transition-state theory on rev-vdW-DF2//r²SCAN+rVV10 gives the reaction O-H* + Si2Cl6 → O-Si(SiCl3)Cl2* + HCl (first ligand exchange; SiCl3 = trichlorosilyl) on a-SiO$_2$ with 4.1 OH/nm² (surface cell area 1.45 nm²) (remark: r2SCAN+rVV10 missed its lab check on barriers; one patch of a glass that a learned potential made) a log10 of the gas-surface reaction rate in s⁻¹ per free site at a reactant gas pressure of 1 Torr and 100 °C of -3.4, a log10 of the gas-surface reaction rate in s⁻¹ per free site at a reactant gas pressure of 1 Torr and 200 °C of -2.8, a log10 of the gas-surface reaction rate in s⁻¹ per free site at a reactant gas pressure of 1 Torr and 300 °C of -2.4, a log10 of the gas-surface reaction rate in s⁻¹ per free site at a reactant gas pressure of 1 Torr and 400 °C of -2.1, a base-10 logarithm of the rate constant (s⁻¹) at 100 °C, with the adsorbed state as the initial state of 0.3 and a base-10 logarithm of the rate constant (s⁻¹) at 200 °C, with the adsorbed state as the initial state of 2.7.
transition-state theory on r²SCAN+rVV10 gives the reaction SiH4(g) + Cl* → H* + SiH3Cl(g) (exchange with a surface group; the two bonds swap partners) at a surface Si atom on Si(111) surface covered with adsorbed chlorine (surface cell area 1.15 nm²) (remark: not checked against measurements) a log10 of the gas-surface reaction rate in s⁻¹ per free site at a reactant gas pressure of 1 Torr and 400 °C of -12.8, a log10 of the gas-surface reaction rate in s⁻¹ per free site at a reactant gas pressure of 1 Torr and 600 °C of -9.3, a log10 of the gas-surface reaction rate in s⁻¹ per free site at a reactant gas pressure of 1 Torr and 800 °C of -7.0 and a log10 of the gas-surface reaction rate in s⁻¹ per free site at a reactant gas pressure of 1 Torr and 1000 °C of -5.5.